| formula | case | functional | remark | initial-state Si 2p binding-energy shift caused by the defect (one atom 3.5 Å from the defect's centre, the higher in value of 2 sorts there) [eV] | initial-state Si 2p binding-energy shift caused by the defect (one atom 3.6 Å from the defect's centre) [eV] | initial-state Si 2p binding-energy shift caused by the defect (one atom 3.7 Å from the defect's centre, the lower in value of 2 sorts there) [eV] | initial-state Si 2p binding-energy shift caused by the defect (one atom 3.7 Å from the defect's centre, the higher in value of 2 sorts there) [eV] | initial-state Si 2p binding-energy shift caused by the defect (one atom 3.8 Å from the defect's centre, the lower in value of 2 sorts there) [eV] | initial-state Si 2p binding-energy shift caused by the defect (one atom 3.8 Å from the defect's centre, the higher in value of 2 sorts there) [eV] |
|---|---|---|---|---|---|---|---|---|---|
| Si(001)–SiO$_{2}$ interface model 3 | Si vacancy (charge -1; spin moment 1 μB; 4.8 Å into the Si from the interface; nearest its centre are Si at 0.8 Å, Si at 2.1 Å and Si at 2.1 Å) in a stack | PBEsol on HSE06 geometries | atoms' shifts narrowly missed their lab check; one small model of the interface; atoms move off their sites | -0.12 | -0.22 | -0.31 | -0.23 | -0.41 | -0.32 |